Simulation summary

compound, system, method, remark, "shift of the highest occupied level from its position in the polar Pca2_1 film, using anion alignment [eV]", "conduction-band-minimum shift from the polar Pca21 film's value, anion-aligned [eV]"
"Sr:ZrO₂ in the antipolar Pbca phase, 6.25 cation% Sr, with compensating V_O on 3.12% of O sites", "clamped to the polar phase's (001) plane at +2% biaxial strain, in its own lowest orientation, one quasi-random Zr30Sr2O62 cell", HSE06 on r²SCAN+rVV10 geometries, not checked against measurements, -0.11, 0.30
"In:HfO₂ in the antipolar Pbca phase, 6.25 cation% In, with compensating V_O on 1.56% of O sites", "clamped to the polar phase's (001) plane at +2% biaxial strain, in its own lowest orientation, one quasi-random Hf30In2O63 cell", HSE06 on r²SCAN+rVV10 geometries, not checked against measurements, -0.04, 0.12
m-phase ZrO₂ with P21/c symmetry, "clamped to the polar phase's (101) plane at -3% biaxial strain, in its own lowest orientation", HSE06 on r²SCAN+rVV10 geometries, not checked against measurements; the monoclinic phase is strongly distorted, -0.10, 0.16
"HfO₂ with the monoclinic P21/c structure, Ba acceptors on 6.25% of the cation sublattice, O-site vacancies (3.12%) providing charge compensation", "clamped to the polar phase's (001) plane at +2% biaxial strain, in its own lowest orientation, one quasi-random Hf30Ba2O62 cell", HSE06 on r²SCAN+rVV10 geometries, not checked against measurements; the monoclinic phase is strongly distorted, -0.04, -0.17